DFT results

We ran rigid-ion Morse (force field) on the (010) surface of ZrGeO4 (Cmmm) (13.5 Å film) and found that its surface energy is 2.14 J/m2.

We ran GGA-PBE on the (001) surface of Co (Fm-3m) (6.9 Å film) (remark: doubtful: it includes the strain energy of another functional's geometry) and found that its surface energy is 2.50 J/m2. In the lab, Co (Fm-3m) shows a mean surface energy of 2.282 J/m² (high temperature, near melting point).

When TiSiGe (1 1 0) (F222, orthorhombic) (8.4 Å thick layer) is calculated with optB88-vdW (remark: doubtful: it includes the strain energy of another functional's geometry), the surface energy is 1.88 J/m2.

We ran SCC-DFTB (tight binding) on the (0001) surface of Ag (R-3m) (4.7 Å film) and found that its surface energy is 1.02 J/m2. Experimentally, Ag (Fm-3m) has a mean surface energy of 1.14 J/m² (crystal-vapor).

We ran SevenNet-l3i5 (machine-learned potential) on the (1 1 0) surface plane of pretulite (ScPO4) (7.0 Å thick layer) and found that its surface energy is 0.79 J/m2.

When Co2PBr (11-20) (P-6m2, hexagonal) (8.1 Å thick layer) is calculated with GGA-PBEsol (remark: doubtful: it includes the strain energy of another functional's geometry), the surface energy is 1.14 J/m2.

When rock salt ZrN (1 1 0) (6.4 Å thick layer) is calculated with GGA-PBE, the surface energy is 2.66 J/m2.

When FeSi-type RuSi (0 0 1) (9.5 Å thick layer) is calculated with MACE-MPA-0 (machine-learned potential), the surface energy is 2.05 J/m2.

We ran PET-OMat-S (machine-learned potential) on rutile-type SiO2 (1 1 0) (5.9 Å thick layer) and found that its surface energy is 0.81 J/m2. In experiments on SiO2 (phase not stated), the mean surface energy is 0.307 J/m² (silica).

We ran PET-OMAD-S (machine-learned potential) on the (001) surface of CaWO4 (I41/a) (8.6 Å film) and found that its surface energy is 0.49 J/m2.

We ran PET-MAD-S 1.6 (machine-learned potential) on rock salt NaF (0 0 1) (9.0 Å thick layer) and found that its surface energy is 0.38 J/m2.

When FeCo2 (11-20) (P-6m2, hexagonal) (7.3 Å thick layer) is calculated with GGA-PBEsol, the surface energy is 2.69 J/m2.

We ran GGA-PBE on YSc2AlN4 (0 1 0) (C2/m, monoclinic) (4.8 Å thick layer) and found that its surface energy is 2.35 J/m2.

When ordered Hf0.25Zr0.75O2 (0 1 0) (Immm, orthorhombic) (10.4 Å thick layer) is calculated with GGA-PBEsol (remark: doubtful: it includes the strain energy of another functional's geometry), the surface energy is 1.16 J/m2.

When Cu3Au-type MnNi3 (1 1 1) (4.1 Å thick layer) is calculated with GGA-PBE, the surface energy is 1.96 J/m2.

We ran vdW-DF-cx on AgSi4 (1 0 0) (Fmmm, orthorhombic) (4.9 Å thick layer) (remark: doubtful: it includes the strain energy of another functional's geometry) and found that its surface energy is 0.62 J/m2.

We ran PET-MAD-S 1.6 (machine-learned potential) on the (100) surface of YSc2InN4 (I4/mmm) (7.0 Å film) and found that its surface energy is 1.17 J/m2.

We ran PET-OMat-S (machine-learned potential) on 4H-ZnSe (10-10) (3.4 Å thick layer) and found that its surface energy is 0.23 J/m2. In the lab, ZnSe (F-43m) shows a surface energy of 0.6 J/m² ((110) face, fracture energy, fracture experiments).

We ran PET-OMat-S (machine-learned potential) on NaC (1 1 0) (I4_1/acd, tetragonal) (9.6 Å thick layer) and found that its surface energy is 0.43 J/m2.

We ran PET-OMat-S (machine-learned potential) on the (010) surface of orthorhombic Cu2GeSe3 (Imm2) (11.9 Å film) and found that its surface energy is 0.25 J/m2.

When the (0 1 0) surface plane of thenardite (Na2SO4) (7.3 Å thick layer) is calculated with GGA-PBEsol, the surface energy is 0.45 J/m2.

We ran LDA on AgCrTe2 (11-20) (R3m, rhombohedral) (8.2 Å thick layer) (remark: doubtful: it includes the strain energy of another functional's geometry) and found that its surface energy is 0.54 J/m2.

When Zn3SeTe2 (11-20) (P3m1, trigonal) (6.3 Å thick layer) is calculated with RPBE (remark: doubtful: it includes the strain energy of another functional's geometry), the surface energy is 0.21 J/m2.

We ran r²SCAN on rhombohedral Al4C3 (11-20) (8.3 Å thick layer) and found that its surface energy is 2.03 J/m2.